Calculated properties

* AuPd4B [C2/c]: r2SCAN mean Bader basin volume (Pd) 15.4 Å³, mean Bader basin volume (Au) 18.2 Å³, mean Bader basin volume (B) 5.8 Å³
* Ti4Gd2O11 [C2/c]: r2SCAN electron mass (at 4° from c) 6.7 m_e, electron mass (along b) 7.5 m_e, electron mass (at 4° from the normal to the bc plane) 24 m_e
* Sr3P2 [I-42d]: r²SCAN+rVV10 electron effective mass 0.34 electron masses
* Sr6In2P [P21/c]: r2SCAN mean Bader charge (Sr) 1.16 e, mean Bader charge (In) -2.41 e, mean Bader charge (P) -2.16 e